DFT results

crystal	system	theory	remark	K_VRH [GPa]	Hill average of the shear modulus, μH [GPa]
o-ZrO2 (Pca21) with 12.5 cation % Al filled layer by layer into adjacent cation planes stacked along [001] and compensating vacancies at 3.12% of the O positions	stress-free, Zr28Al4O62 cell	DFT-r2SCAN	not checked against measurements; the polar phase is strongly distorted; uncertain, as one strain is very soft	172	67
polar o-HfO2 co-doped on the cation sublattice with Sr (3.12%) and W (3.12%)	stress-free, one quasi-random Hf30SrWO64 cell	r2SCAN+rVV10	not checked against measurements	211	113
polar o-Hf0.75Zr0.25O2 with 3.12% of the cations replaced by Ge	stress-free, one quasi-random Hf23Zr8GeO64 cell	DFT (LDA)	not checked against measurements	226	113
tetragonal (P42/nmc) Hf0.5Zr0.5O2 co-doped with 3.12 at.% Si and 3.12 at.% Ce (cation basis)	stress-free, one quasi-random Hf15Zr15SiCeO64 cell	r2SCAN+rVV10	not checked against measurements; the tetragonal cell is distorted, and is tetragonal only on average	204	50
polar o-HfO2 co-doped on the cation sublattice with Sr (3.12%) and Mo (3.12%)	stress-free, one quasi-random Hf30SrMoO64 cell	DFT-PBEsol	not checked against measurements	200	104
Na-substituted polar orthorhombic ZrO2 with Na on 6.25% of cation sites and 4.69% of the O sites vacant to compensate it	stress-free, one quasi-random Zr30Na2O61 cell	DFT (LDA)	not checked against measurements	202	87